Simulation summary

## amorphous oxide with a metal composition of In:Ga:Zn = 5:1:6, O atom (bonded to 1 In and 3 Zn; 2.89 Å from the defect) at an O vacancy (charge +2; the missing O was bonded to 1 In, 1 Ga and 2 Zn; nearest metals In at 2.2 Å, Zn at 2.6 Å, Zn at 2.8 Å, Ga at 2.9 Å and Zn at 3.0 Å)
r2SCAN meta-GGA results
remark: such values missed their lab check; a learned potential made the glass; the structure isn't a minimum in HSE06
quadrupole coupling C_Q of ¹⁷O: -1.81 MHz
field-gradient asymmetry η: 0.41

## InGaZnO4 (amorphous, quench rate = 270 K/ps), Zn atom (bonded to 4 O; 2.85 Å from the defect) at an O vacancy (charge 0; the missing O was bonded to 2 In and 1 Zn; nearest metals Zn at 1.7 Å, In at 1.9 Å, In at 2.4 Å, Zn at 2.9 Å and Zn at 3.1 Å)
HSE06 on r2SCAN geometries results
remark: such values missed their lab check; a learned potential made the glass
quadrupole coupling C_Q of ⁶⁷Zn: 28.1 MHz

## CoSn-type PbRh, r2SCAN structure
r2SCAN + spin-orbit coupling + Boltzmann transport with a constant mean free path results
remark: the same calculation in r2SCAN missed its lab check; so anisotropic that a polycrystal's value can lie far from the mean
ordinary weak-field Hall coefficient at 295 K (negative if electron-like) (field along a): 0.106 ×10⁻¹⁰ m³/C
ordinary weak-field Hall coefficient at 295 K (negative if electron-like) (field along c): -26.7 ×10⁻¹⁰ m³/C
ordinary weak-field Hall coefficient at 295 K (negative if electron-like) (averaged over directions): -8.85 ×10⁻¹⁰ m³/C

## NH3 adsorbed on bare Cu2O(111), coverage 0.81 per nm², intact
HSE06-D3//r2SCAN+rVV10 results
adsorption energy (negative if bound): -1.69 eV

## gas-phase dissociative ionization e⁻ + MgH(OiPr) → MgH⁺ + OiPr + 2 e⁻
PBE0-D3(BJ)//ωB97X-D3(BJ) results
remark: not checked against measurements
thermochemical threshold energy at 0 K: 11.00 eV

## α-cristobalite SiO2(101) with 4.9 single silanols per nm², band of the Si-O stretch of OH bonded to Si (mixed with the bend of OH bonded to Si; motion of the slab's own bonds; the lower in wavenumber of 2 such; one mode per cell) at the reacting site after the step Hf-O-H* + ZrCl4 → Hf-O-ZrCl3* + HCl (earlier: HfCl4 binds at O-H and loses Cl as HCl, then H2O replaces the grafted group's Cl with OH, releasing HCl (three times)), 1.6 nm² cell
rev-vdW-DF2 results
remark: such values missed their lab check in r2SCAN+rVV10; the product may have lower forms
harmonic wavenumber: 890 cm-1

## CH3CH2I coadsorbed with EtCp on Ru(0001) (EtCp preadsorbed at 1.9 nm⁻²), 1.59 nm² cell
optB88-vdW//rev-vdW-DF2 results
remark: the same calculation in rev-vdW-DF2 missed its lab check on clean surfaces
adsorption energy (negative if bound): -1.28 eV

## Sn(NMe2)4 adsorbed on bare rutile SnO2(110), coverage 0.78 per nm², intact
HSE06-D3//r2SCAN+rVV10 results
remark: not checked against measurements; depends on the slab's thickness
adsorption energy (negative if bound): -3.28 eV

## adsorbate-free Ru(0001) against model SiOCH (methylated a-SiO2, 2.8 Si-bound CH3 and 1.4 OH per square nanometre), initial uptake of (1-ethyl-1,4-cyclohexadiene)(ethylbenzene)ruthenium after the inhibitor acetylacetone (enol) (100 Pa; a full layer wherever it stays), precursor at 10 Pa
transition-state theory on optB88-vdW//r2SCAN+rVV10 (no better than guessing on published processes) results
remark: r2SCAN+rVV10 missed its lab check on sticking probabilities; first steps on ideal surfaces, not a film's selectivity; one patch of a glass that a learned potential made; the limits are for a further step that takes 1 s or no time; the slab may have a lower form; this approach missed its lab check on selectivity; uptake on Ru(0001) is rough; uptake on SiOCH may be too low
lower limit of log10 of the uptake rate on Ru(0001) over that on SiOCH (150 °C): -11.9
lower limit of log10 of the uptake rate on Ru(0001) over that on SiOCH (250 °C): -9.2
lower limit of log10 of the uptake rate on Ru(0001) over that on SiOCH (350 °C): -7.3
upper limit of log10 of the uptake rate on Ru(0001) over that on SiOCH (150 °C): -9.9
upper limit of log10 of the uptake rate on Ru(0001) over that on SiOCH (250 °C): -5.0
upper limit of log10 of the uptake rate on Ru(0001) over that on SiOCH (350 °C): -2.5

## gaseous Ru(EtCp)(CO), name: carbonyl(ethylcyclopentadienyl)ruthenium
ωB97M-V//ωB97X-D3(BJ) results
Ru 4d share of the extra electron's orbital in the relaxed anion: 34 %
Ru 5s share of the extra electron's orbital in the relaxed anion: 33 %
C 2p share of the extra electron's orbital in the relaxed anion: 23 %
share of the extra electron's orbital in the relaxed anion that lies outside the free atoms' occupied shells: 5 %
root-mean-square radius of the extra electron's orbital in the relaxed anion: 2.0 Å

## an isolated pair of neutral Sr and Rh atoms, lowest electronic state found, head-on collision, by centre-of-mass energy
scalar-relativistic LDA results
remark: not checked against measurements
distance of closest approach (at 1 eV): 1.695 Å
distance of closest approach (at 3 eV): 1.642 Å
distance of closest approach (at 10 eV): 1.521 Å
distance of closest approach (at 30 eV): 1.351 Å
distance of closest approach (at 100 eV): 1.120 Å
distance of closest approach (at 300 eV): 0.903 Å

## gaseous SnF4(NHMe2)⁺, doublet, in loosely held pieces, cation of: (dimethylamine)tetrafluorotin
ωB97X-D3(BJ) results
shortest Sn-F distance: 1.867 Å
Sn-N distance: 4.695 Å

## Σ3 (552)/(112)[1-10] asymmetric tilt grain boundary in fcc Rh
LAK + Landauer transport results
remark: the same calculation in r2SCAN missed its lab check
specific resistance: 0.169 fΩ m²
mean electron reflection probability (incident from the (552) grain): 27.6 %
mean electron reflection probability (incident from the (112) grain): 28.7 %
Landauer conductance per area: 1.662 ×10¹⁵ S/m²

## amorphous oxide with a metal composition of In:Ga:Zn = 4:2:3, Ga atom (bonded to 4 O at 1.81 to 1.87 Å), defect-free, quenched sample 3
LAK on r2SCAN geometries results
remark: such values missed their lab check; a learned potential made the glass
quadrupole coupling C_Q of ⁷¹Ga: 8.8 MHz

## aqueous-phase Si-O bond-breaking reaction between the OH⁻ anion and Si(CH3)3-OSi(CH3)3, 3 further explicit waters, etchant at 1 mol/L, associative path
ωB97M-V/C-PCM//B3LYP-D4 results
remark: this method missed its lab check
Gibbs energy barrier at 25 °C (largest rise from the reactants or any minimum reached first): 91.2 kJ/mol
log10 of the Eyring rate per bond in s⁻¹ (25 °C, 1 mol/L of etchant): -3.2

## amorphous oxide with a metal composition of In:Ga:Zn = 1:1:4, O atom (bonded to 1 Ga and 2 Zn at 1.84 to 1.95 Å), defect-free, quenched sample 3
r2SCAN with semicore states results
remark: such values missed their lab check; a learned potential made the glass
quadrupole coupling C_Q of ¹⁷O: 4.71 MHz

## a-In-Ga-O (cation ratio In:Ga = 3:1), In atom (bonded to 5 O; 3.83 Å from the defect) at an O vacancy holding two H (charge 0; as two H on metals; the missing O was bonded to 1 In and 2 Ga; nearest metals Ga at 1.9 Å, Ga at 2.0 Å, In at 2.3 Å, In at 3.2 Å and Ga at 3.2 Å)
r2SCAN meta-GGA results
remark: not checked against measurements; a learned potential made the glass; with the core hole its sign may differ
initial-state In 1s binding-energy shift (relative to its element's mean in the defect-free film): -0.15 eV
initial-state In 1s binding-energy shift (relative to the same atom without the defect): 0.12 eV

## gaseous GeHMe3⁺, doublet, cation of: trimethylgermane
ωB97X-D3(BJ) results
Hirshfeld charge on the Ge atom: 0.55 e
Hirshfeld charge on the lone H on the central Ge: -0.01 e
least positive Hirshfeld charge on one methyl ligand: 0.07 e
most positive Hirshfeld charge on one methyl ligand: 0.32 e
Hirshfeld spin population on the Ge atom: 0.20
Hirshfeld spin population on the lone H on the central Ge: 0.02

## the gas-phase dissociative electron attachment e⁻ + AsH(NH2) → As(NH2) + H⁻
B2GP-PLYP-D3(BJ)//ωB97X-D3(BJ) results
remark: not checked against measurements; a ground state's spin is unsure
thermochemical threshold energy at 0 K: 2.30 eV

## reaction Co(iPr-amd)* → Co(CH3CH(CH3)NC(CH2)NCH(CH3)CH3)* + H* on Si-terminated CoSi2(111), iPr-amd: N,N'-diisopropylacetamidinate
optB88-vdW//rev-vdW-DF2 results
remark: this method puts whole depositions too far uphill
reaction energy (each species adsorbed separately): 0.90 eV

## amorphous oxide with a metal composition of In:Ga:Zn = 3:2:1, In atom (neighbours O at 2.14, 2.14, 2.19, 2.19, 2.25 and 2.29 Å; nearest metal Ga at 3.20 Å; 4.66 Å from the defect) at an O vacancy (charge +1; the missing O was bonded to 1 In and 2 Ga; nearest metals Ga at 1.8 Å, Ga at 2.1 Å, In at 2.6 Å, Ga at 3.3 Å and Zn at 3.6 Å)
HSE06 on r2SCAN geometries results
remark: not checked against measurements; a learned potential made the glass; it may ionize in a larger cell; this method's Ga and In couplings were 30 to 70% too small in two measured radicals; the isotropic part lacks core polarization; this form is never the stable one in HSE06
isotropic ¹¹⁵In hyperfine coupling: 117 MHz
principal ¹¹⁵In hyperfine value (smallest in size): 115 MHz
principal ¹¹⁵In hyperfine value (middle in size): 115 MHz
principal ¹¹⁵In hyperfine value (largest in size): 121 MHz

## HfSn [P2_13, #198], r2SCAN structure
r2SCAN meta-GGA results
remark: the lattice has imaginary phonons at 295 K in one or more functionals
mean Fermi velocity: 3.49 ×10⁵ m/s

## reaction NbCp(CO)4(g) + 16/3 SiH2Cl2(g) → NbSi2(s) + 10/3 SiHCl3(g) + 5/3 CH3CCH(g) + 4 CO(g) + 5/2 H2(g) + 2/3 HCl(g)
optB88-vdW//rev-vdW-DF2 results
remark: this method missed its lab check, putting depositions too far uphill
electronic reaction energy: 4.85 eV
reaction free energy with each gas at 1 bar (200 °C): 0.83 eV
reaction free energy with each gas at 1 bar (300 °C): 0.06 eV
reaction free energy with each gas at 1 bar (400 °C): -0.71 eV

## Sr + Te system (two neutral atoms in free space), lowest electronic state found, spin-unrestricted
scalar-relativistic CCSD(T) results
remark: unlike r2SCAN's
net number of unpaired spins (0.45 Å apart): 2
net number of unpaired spins (1.4 Å apart): 0.00

## fluorine substituting for oxygen in amorphous indium zinc oxide with In:Zn = 1:3, at an O site originally bonded to Zn at 1.95 Å, Zn at 2.00 Å, Zn at 2.03 Å, In at 2.05 Å, Fermi level at the conduction band minimum, against ½F2 and ½O2
HISS results
remark: a learned potential made the glass; not checked against measurements; one site in one model
formation energy (charge +1): -0.38 eV

## ZrRuSi [P-62m], r2SCAN structure
PBEsol + Boltzmann transport with a constant mean free path results
remark: the same calculation in r2SCAN missed its lab check; so anisotropic that a polycrystal's value can lie far from the mean
ordinary weak-field Hall coefficient at 295 K (negative if electron-like) (field along a): -3.23 ×10⁻¹⁰ m³/C
ordinary weak-field Hall coefficient at 295 K (negative if electron-like) (field along c): -1.82 ×10⁻¹⁰ m³/C
ordinary weak-field Hall coefficient at 295 K (negative if electron-like) (averaged over directions): -2.76 ×10⁻¹⁰ m³/C

## Cu4MgSn [F-43m, #216], r2SCAN structure
LAK results
ballistic conductance per area (across the (001) plane): 0.318 ×10¹⁵ S/m²
ballistic conductance per area (across the (110) plane): 0.332 ×10¹⁵ S/m²
ballistic conductance per area (across the (111) plane): 0.317 ×10¹⁵ S/m²

## NiSi2 [Fm-3m], free-standing 0.45 nm thick (100) film, 3 atomic layers, both faces Si-terminated, 300 K, current along [011]
r2SCAN meta-GGA results
remark: not checked against measurements
ballistic conductance per width (Fermi level shifted by -0.2 eV): 8.37 G₀/nm
ballistic conductance per width (Fermi level shifted by -0.1 eV): 8.75 G₀/nm
ballistic conductance per width (Fermi level shifted by +0.1 eV): 8.66 G₀/nm
ballistic conductance per width (Fermi level shifted by +0.2 eV): 8.60 G₀/nm

## AlBrCl2 on the γ-TiAl(110) surface terminated by Al
r2SCAN+rVV10//rev-vdW-DF2 results
remark: the same calculation in rev-vdW-DF2 missed its lab check on binding energies; the slab's lower magnetic state isn't used
harmonic free energy of adsorption at 10 Pa (200 °C): -0.84 eV
harmonic free energy of adsorption at 10 Pa (300 °C): -0.58 eV
harmonic free energy of adsorption at 10 Pa (400 °C): -0.32 eV

## gas-phase reaction Hf(MeCp)2Me(OMe) → Hf(MeCp)Me(OMe) + MeCp
a collision-limit estimate on ωB97M-V//PBE0-D3(BJ) results
remark: not checked against measurements
log10 of an upper bound on the high-pressure rate constant in s⁻¹ (200 °C): -21.8
log10 of an upper bound on the high-pressure rate constant in s⁻¹ (300 °C): -14.2
log10 of an upper bound on the high-pressure rate constant in s⁻¹ (400 °C): -8.9

## gas-phase reaction AlBr2I → AlBr2 + I
r2SCAN+rVV10//PBE0-D3(BJ) results
remark: not checked against measurements
reaction enthalpy at 298 K: 317.1 kJ/mol

## a-Si3N4 with 4.3 NH2/nm² and 4.3 NH/nm², Br atom (in Br3Hf; bonded to Hf; accepting an H bond from N; one of 2 alike) of reacted HfBr4 (split into Br3Hf (on N) and Br (on Si)), coverage 0.86 per nm²
r2SCAN on r2SCAN+rVV10 geometries results
remark: one small patch, and a learned potential made the glass; the surface is metastable, as it has a lower form; other products may be lower
Bader charge of Br (ground state): -0.59 e
Bader charge of Br (with the core hole, counting its charge): 0.10 e
adsorbate's gain of Bader electrons with the core hole (which overstates the charge transfer): 0.19
range of the initial-state Br 3d5/2 shifts over the like atoms (highest less lowest): 0.17 eV